DFT results

r2SCAN run on monoclinic Ni6Rh2V [#12] finished: worst-axis ρ_0λ = 12.5 ×10⁻¹⁶ Ω m², degree of spin polarization of the current = -5 %
r2SCAN run on orthorhombic Rh2RuZr5 [#55] finished: worst-axis ρ_0λ = 26.4 ×10⁻¹⁶ Ω m²